DFT results

At the OFR2 level, monoclinic In3Ag2Au3 (C2/m) shows a DOS within ~0.4 eV of E_F of 0.308 states/eV per atom.
At the PBEsol level, monoclinic Sn4AgPd2 (C2/m) shows a DOS within ~0.4 eV of E_F of 0.379 states/eV per atom.
According to PBEsol, CaLa2InO (P4/mmm) has a DOS within ~0.4 eV of E_F of 0.573 states/eV per atom.
According to PBEsol, a neutral Ti vacancy (site 3 of 4) in Hf2Ti6C5 (Cm) (26-atom cell) has a DOS within ~0.4 eV of E_F of 0.591 states/eV per atom.
At the LDA level, neutral interstitial carbon (C_i) in monoclinic Pd3IrNb4Si4 (Pm) (supercell of 24 atoms) shows a DOS within ~0.4 eV of E_F of 0.536 states/eV per atom.
At the r2SCAN+D3(BJ) level, a neutral calcium interstitial (Ca_i) in tetragonal Cu2Ca3O4Br2 (I4/mmm) (supercell of 33 atoms) shows a DOS within ~0.4 eV of E_F of 0.118 states/eV per atom.
According to HISS, a neutral gallium interstitial (Ga_i) in tetragonal ordered BaIn2.5Ga1.5 (P-4m2) (supercell of 30 atoms) has a DOS within ~0.4 eV of E_F of 0.238 states/eV per atom.
According to HSE06, a zinc-for-silver substitution (Zn_Ag) (next to 9 Ag and 3 Au) in hexagonal Ag5Au (P-62m) (substituted fraction x = 1/30) (remark: doubtful) has a DOS within ~0.4 eV of E_F of 0.262 states/eV per atom.
At the HSE06 level, an arsenic-for-silicon substitution (As_Si) in hexagonal Al2CaSi2 (P63/mmc) (substituted fraction x = 1/12) shows a DOS within ~0.4 eV of E_F of 0.121 states/eV per atom.
At the HISS level, tetragonal Ir4VLa2Si3 (P-4m2) shows a DOS within ~0.4 eV of E_F of 0.363 states/eV per atom, a DOS spin polarization near E_F of -8.33 % and a max. atomic spin moment m_s of 1.805 Bohr magnetons.
According to HSE12s, a lanthanum-for-barium substitution (La_Ba) (20-fold site) in monoclinic Pt3Ba (C2/m) (substituted fraction x = 1/9) has a DOS within ~0.4 eV of E_F of 0.457 states/eV per atom.
At the vdW-DF-cx level, Y4Nb2Ir8GaSi5 (Cmm2) (far pair) shows a DOS within ~0.4 eV of E_F of 0.564 states/eV per atom.
At the r2SCAN+rVV10 level, neutral interstitial oxygen (O_i) in hexagonal In3Hf10Sb3 (P-62m) (supercell of 32 atoms) shows a DOS within ~0.4 eV of E_F of 0.534 states/eV per atom.
At the rVV10 level, a neutral palladium interstitial (Pd_i) in monoclinic Nb2PdS6 (C2/m) (supercell of 27 atoms) shows a DOS within ~0.4 eV of E_F of 0.266 states/eV per atom.
At the PBEsol level, monoclinic Ni2PtPdCs4H12 (C2/m) shows a DOS within ~0.4 eV of E_F of 0.154 states/eV per atom and a ΔE_mix vs. P-3m1 Cs2PdNiH6 and P-3m1 Cs2PtNiH6 of 5.504 meV/atom.
At the PBEsol level, orthorhombic AlCuNiPt (Pmmm) shows a DOS within ~0.4 eV of E_F of 0.322 states/eV per atom.
At the mBEEF level, hexagonal Co6CaAs4 (P-6m2) shows a DOS within ~0.4 eV of E_F of 0.654 states/eV per atom.
At the r2SCAN level, MnRu2Al5 (I4/mmm) shows a DOS within ~0.4 eV of E_F of 0.328 states/eV per atom, a DOS spin polarization near E_F of -29.39 % and a max. atomic spin moment m_s of 2.231 Bohr magnetons.
According to HSE06, a neutral copper antisite on the rhodium site (Cu_Rh) in cubic AlCuPdRh (F-43m) (supercell of 32 atoms) has a DOS within ~0.4 eV of E_F of 0.169 states/eV per atom.
At the r2SCAN+SOC level, a silicon-for-aluminum substitution (Si_Al) in tetragonal AlMoNbTi (P4mm) (substituted fraction x = 1/8) shows a DOS within ~0.4 eV of E_F of 0.522 states/eV per atom.
According to optB88-vdW, a neutral strontium vacancy (V_Sr) (site 1 of 7) in tetragonal ordered Ba0.0625Sr0.9375 (P4/mmm) (supercell of 32 atoms) has a DOS within ~0.4 eV of E_F of 1.431 states/eV per atom.
At the HSE06 level, a neutral titanium vacancy (V_Ti) in tetragonal Ti2HfSi2 (P4/mbm) (supercell of 30 atoms) shows a DOS within ~0.4 eV of E_F of 0.524 states/eV per atom.
At the r2SCAN+SOC level, Hf3Ti3GeSi2 (P31m) shows a DOS within ~0.4 eV of E_F of 0.592 states/eV per atom.
At the HSEsol level, rhombohedral VTa8N9 (R3m) (dopants far apart) shows a DOS within ~0.4 eV of E_F of 0.031 states/eV per atom.